a-InGaZnO<sub>4</sub> model prepared by cooling at 270 K/ps, In atom (neighbours O at 2.12, 2.17, 2.38, 2.42 and 2.47 Å; nearest metal Ga at 3.01 Å; 2.26 Å from the defect) with the most spin in its sphere at an O vacancy holding one H (charge 0; as H on metal; the missing O was bonded to 2 In, 1 Ga and 1 Zn; nearest metals In at 2.1 Å, Zn at 2.2 Å, In at 2.3 Å, Ga at 3.2 Å and Ga at 3.4 Å)
functional: r²SCAN
remark: a learned potential made the glass; it may ionize in a larger cell; this form is never the stable one in HSE06
s contribution to the local spin moment in the PAW sphere: 0.210 electrons
atomic p spin population (PAW sphere): 0.064 electrons
d-projected spin population within the atomic PAW sphere: 0.002 electrons

amorphous Ga-Zn-O with Ga:Zn = 2:1, Zn atom (neighbours O at 1.96, 2.01, 2.11, 2.15 and 2.30 Å; nearest metal Ga at 2.86 Å; 4.2 Å from the defect) at an O vacancy holding one H (charge 0; as H on metal; the missing O was bonded to 2 Ga and 1 Zn; nearest metals Ga at 1.8 Å, Ga at 1.9 Å, Zn at 3.3 Å, Ga at 3.3 Å and Ga at 3.3 Å)
functional: r²SCAN
remark: a learned potential made the glass; the structure isn't a minimum in HSE06; it may ionize in a larger cell; this form is never the stable one in HSE06
s contribution to the local spin moment in the PAW sphere: 0.003 electrons
atomic p spin population (PAW sphere): 0.001 electrons
d-projected spin population within the atomic PAW sphere: 0.000 electrons

amorphous In-Ga-Zn oxide (In:Ga:Zn = 1:1:4), In atom (neighbours O at 2.17, 2.19, 2.22, 2.22, 2.35 and 2.54 Å; H at 2.13 Å; nearest metal Zn at 3.09 Å; 2.12 Å from the defect) at an O vacancy with one H 2.3 Å away (charge 0; as H on metal; the missing O was bonded to 1 In and 3 Zn; the metals nearest to the vacant site are Zn at 1.7 Å, Zn at 1.8 Å, Zn at 1.8 Å, In at 2.3 Å and Ga at 3.6 Å)
functional: HSE06 on r2SCAN geometries
remark: a learned potential made the glass; it may ionize in a larger cell; this form is never the stable one in HSE06
s contribution to the local spin moment in the PAW sphere: 0.004 electrons
atomic p spin population (PAW sphere): 0.007 electrons
d-projected spin population within the atomic PAW sphere: 0.003 electrons

amorphous mixed oxide of indium, gallium and zinc in the atomic proportions 1:1:2, Ga atom (neighbours O at 1.82, 1.83 and 1.84 Å; nearest metal Zn at 2.82 Å; 1.81 Å from the defect) with the most spin in its sphere at an O vacancy with one H 3.4 Å away (charge 0; as H on metal; the missing O was bonded to 1 Ga and 3 Zn; the metals nearest to the vacant site are Zn at 1.8 Å, Ga at 1.8 Å, Zn at 2.9 Å, Zn at 3.4 Å and Zn at 3.4 Å)
functional: r²SCAN
remark: a learned potential made the glass; this form is never the stable one in HSE06
s contribution to the local spin moment in the PAW sphere: 0.049 electrons
atomic p spin population (PAW sphere): 0.080 electrons
d-projected spin population within the atomic PAW sphere: 0.015 electrons

amorphous mixed oxide of indium, gallium and zinc in the atomic proportions 1:3:6, Ga atom (neighbours O at 1.83, 1.87, 1.88 and 1.93 Å; nearest metal Ga at 2.93 Å; 4.08 Å from the defect) at an O vacancy holding one H (charge 0; as H on metal; the missing O was bonded to 1 Ga and 3 Zn; nearest metals Zn at 1.8 Å, Zn at 2.0 Å, Ga at 2.2 Å, Zn at 2.5 Å and Zn at 3.2 Å)
functional: r²SCAN
remark: a learned potential made the glass; this form is never the stable one in HSE06
s contribution to the local spin moment in the PAW sphere: 0.009 electrons
atomic p spin population (PAW sphere): 0.008 electrons
d-projected spin population within the atomic PAW sphere: 0.005 electrons

amorphous In-Zn oxide (In:Zn = 1:3), H atom (neighbours Zn at 1.61 Å (which has 3 O), Zn at 1.66 Å (2 O); nearest O at 2.56 and 2.63 Å) at an O vacancy holding one H (charge 0; as H on metal; the missing O was bonded to 1 In and 3 Zn; nearest metals Zn at 1.6 Å, In at 2.1 Å, Zn at 2.1 Å, Zn at 2.1 Å and Zn at 3.1 Å)
functional: r²SCAN
remark: a learned potential made the glass; it may ionize in a larger cell; this form is never the stable one in HSE06
s contribution to the local spin moment in the PAW sphere: 0.041 electrons

amorphous mixed oxide of indium, gallium and zinc in the atomic proportions 2:1:1, O atom (neighbours In at 2.10 Å (which has 6 O), In at 2.22 Å (4 O), In at 2.32 Å (6 O), In at 2.36 Å (6 O); 2.91 Å from the defect) at an O vacancy with one H 2.4 Å away (charge 0; as H on metal; the missing O was bonded to 1 In and 2 Ga; the metals nearest to the vacant site are In at 1.8 Å, In at 2.4 Å, Ga at 2.6 Å, Zn at 3.0 Å and Ga at 3.5 Å)
functional: HSE06 on r2SCAN geometries
remark: a learned potential made the glass; this form is never the stable one in HSE06
s contribution to the local spin moment in the PAW sphere: 0.008 electrons
atomic p spin population (PAW sphere): 0.123 electrons

amorphous In-Ga-O with In:Ga = 1:2, H atom (neighbours Ga at 1.58 Å (which has 3 O); nearest O at 2.69 and 2.90 Å) at an O vacancy holding one H (charge 0; as H on metal; the missing O was bonded to 1 In and 2 Ga; nearest metals Ga at 1.7 Å, In at 2.1 Å, Ga at 2.4 Å, In at 3.0 Å and Ga at 3.6 Å)
functional: HSE06 on r2SCAN geometries
remark: a learned potential made the glass; it may ionize in a larger cell; this form is never the stable one in HSE06
s contribution to the local spin moment in the PAW sphere: 0.016 electrons

amorphous mixed oxide of indium, gallium and zinc in the atomic proportions 5:1:3, O atom (neighbours Ga at 1.86 Å (which has 4 O), Zn at 1.97 Å (4 O), In at 2.19 Å (5 O), In at 2.35 Å (6 O); 3.06 Å from the defect) at an O vacancy with one H 2.4 Å away (charge 0; as H on metal; the missing O was bonded to 2 In, 1 Ga and 1 Zn; the metals nearest to the vacant site are In at 2.0 Å, In at 2.0 Å, In at 2.6 Å, In at 3.3 Å and Ga at 3.5 Å)
functional: HSE06 on r2SCAN geometries
remark: a learned potential made the glass; the structure isn't a minimum in HSE06; it may ionize in a larger cell; this form is never the stable one in HSE06
s contribution to the local spin moment in the PAW sphere: 0.005 electrons
atomic p spin population (PAW sphere): 0.040 electrons

amorphous mixed oxide of indium, gallium and zinc in the atomic proportions 1:4:1, O atom (neighbours Ga at 1.90 Å (which has 4 O), Ga at 1.91 Å (3 O), In at 2.08 Å (4 O); 2.65 Å from the defect) at an O vacancy holding one H (charge 0; as H on metal; the missing O was bonded to 3 Ga; nearest metals Ga at 1.8 Å, Ga at 2.1 Å, Ga at 2.3 Å, Zn at 2.8 Å and Ga at 3.1 Å)
functional: HSE06 on r2SCAN geometries
remark: a learned potential made the glass; this form is never the stable one in HSE06
s contribution to the local spin moment in the PAW sphere: 0.007 electrons
atomic p spin population (PAW sphere): 0.039 electrons

amorphous In-Zn oxide (In:Zn = 1:2), H atom (neighbours Zn at 1.64 Å (which has 3 O), Zn at 1.73 Å (3 O); nearest O at 2.58 and 2.68 Å) at an O vacancy with one H 3.9 Å away (charge 0; as H on metal; the missing O was bonded to 1 In and 3 Zn; the metals nearest to the vacant site are In at 1.9 Å, Zn at 1.9 Å, In at 2.4 Å, In at 2.6 Å and Zn at 3.2 Å)
functional: HSE06 on r2SCAN geometries
remark: a learned potential made the glass; it may ionize in a larger cell; this form is never the stable one in HSE06
s contribution to the local spin moment in the PAW sphere: 0.002 electrons

amorphous mixed oxide of indium, gallium and zinc in the atomic proportions 2:1:3, O atom (neighbours Zn at 1.96 Å (which has 3 O), Zn at 2.01 Å (4 O), In at 2.21 Å (5 O), In at 2.23 Å (5 O); 3.14 Å from the defect) at an O vacancy with one H 3.5 Å away (charge 0; as H on metal; the missing O was bonded to 1 Ga and 3 Zn; the metals nearest to the vacant site are Zn at 1.6 Å, Zn at 2.0 Å, Zn at 2.0 Å, Zn at 2.2 Å and Zn at 3.2 Å)
functional: r²SCAN
remark: a learned potential made the glass; this form is never the stable one in HSE06
s contribution to the local spin moment in the PAW sphere: 0.005 electrons
atomic p spin population (PAW sphere): 0.047 electrons